When interstitial H near the interface of amorphous HfO2 on amorphous InGaZnO4 (0.3 Å into the amorphous HfO2 from interface 1, bonded to 1 O at charge +1, bonded to 1 In + 1 Zn at charge -1) is calculated with HSE06 hybrid DFT (remark: one site in one model; its depth differs with its charge; this method missed its lab check), the U_eff (q = 0) is -5.07 eV. When wurtzite Al0.75Sc0.25N with Mg on 4.17% of the cation sites and Si on 4.17% of the cation sites (stress-free, one quasi-random Al32Sc12Si2Mg2N48 cell) is calculated with r2SCAN meta-GGA (remark: the same calculation in r2SCAN+rVV10 missed its lab check), the basal-plane high-frequency permittivity ε∞,11, 3 ∥ c is 4.78 and the optical dielectric constant along the c-axis is 5.00. When the etch step *Hf + *OH + HCl(g) + H2O(g) → *Hf-Cl + H2O(g) + H2O(g) (HCl turning OH into H2O, with H2O as the proton's relay) on hydroxylated m-HfO2(-111) with 2.3 terminal and 2.3 bridging OH/nm² (1.31 nm² surface cell) is calculated with r²SCAN+rVV10 (remark: not checked against measurements; a better way to the gas may need less; no saddle was found; the barrier from the intact adsorbed state is unknown), the overall activation energy with desorption included, taken as the largest climb from any state to a later one is 2.68 eV. We ran CCSD(T)//PBE0-D3(BJ) on the gas-phase reaction SiH2Br2 → SiBr2 + H2 and found that its heat of reaction at 298 K (ΔH, negative if exothermic) is 143.0 kJ/mol. We ran r2SCAN meta-GGA on an O atom (of a hydroxyl; neighbours Zn at 2.07 Å (which has 4 O), In at 2.17 Å (6 O), In at 2.29 Å (6 O); H at 0.991 Å; 0.99 Å from the defect) at interstitial H (charge -1; as a hydroxyl; nearest metals In at 2.5 Å, In at 2.5 Å, In at 2.8 Å, Zn at 2.8 Å and In at 3.0 Å) in amorphous phase of InGaZnO4 (270 K/ps quench) (remark: such values missed their lab check; a learned potential made the glass; metals trap two of the electrons, and in HSE06 such forms are almost never as stable as charge +1) and found that its ¹⁷O quadrupolar coupling constant C_Q is -5.46 MHz and its quadrupole asymmetry parameter η is 0.27. We ran HSE06 hybrid DFT on a C(Si)-Ge(Si) pair in low quartz (SiO2) (charge +1, spin 1/2, about C1 symmetry, nucleus: O with 1 Si at 1.66 Å, with the most spin) and found that its a_iso(¹⁷O) is -38.9 MHz, its axial component of the ¹⁷O hyperfine tensor, (A∥ − A_iso)/2 is -135 MHz, its ¹⁷O quadrupolar coupling constant CQ is -15.8 MHz, its η is 0.46, its local spin population from Voronoi analysis is 0.929 electrons and its atomic s spin population ρs (PAW sphere) is 0.012 electrons. We ran transition-state theory on optB88-vdW//r²SCAN+rVV10 on the reaction MoCl5 → MoCl4* + Cl* at a full inhibitor layer of butylphosphonic acid (bound by BuPO3H2 → PC4H10O3* + ½ H2; 5.4 per nm²) on W (110), bare (10 Pa gas pressure, 1.48 nm² cell) (remark: not checked against measurements; a by-product's leaving isn't counted; a product has no bond to the surface, and might desorb; an unconfirmed saddle; each molecule is taken to wait as the bound ion; other bonds change too; the adsorbed precursor is ionized, so this holds only at about one per cell; the product can fall back, so it assumes a further step that takes 1 s; with estimated vibrations) and found that its log10 of the net turnover frequency in s⁻¹ at 250 °C, neglecting competing reactions is -6.5, its log10 of the net turnover frequency in s⁻¹ at 400 °C, neglecting competing reactions is -5.3 and its log10 of the net turnover frequency in s⁻¹ at 550 °C, neglecting competing reactions is -6.1. When InMe3 adsorbed on bare Mo(110) (coverage 0.89 per nm², intact) is calculated with r²SCAN+rVV10 (remark: partly dissociated, with a bond stretched by over 18%; at best metastable, as a reacted form is lower in r2SCAN+rVV10), the net Bader charge of the adsorbate is -0.42 e and the adsorbate-induced work function change is -0.25 eV.